First-principles data

Compound, Space group, Theory, Maximum n-type power factor at room temperature (τ = 10 fs) [μW/(cm K²)], Doping-optimised n-type power factor along the most favourable axis at room temperature for a 10 fs scattering time [μW/(cm K²)], Maximum p-type power factor at room temperature (τ = 10 fs) [μW/(cm K²)], "p-type PF_max (best axis, 300 K, τ = 10 fs) [μW/(cm K²)]", Transport effective mass of electrons for n = 10²⁰ cm⁻³ at room temperature [m₀], Thermopower at room temperature for electron doping of 10²⁰ cm⁻³ within the constant scattering time approximation [uV/K]
Hf4Te3Se5, "Pm, No. 6", "Boltzmann transport at a constant relaxation time (r2SCAN's bands fitted to HSE06's, with spin-orbit coupling)", 22.7, 43.1, 6.8, 13.5, 0.61, -155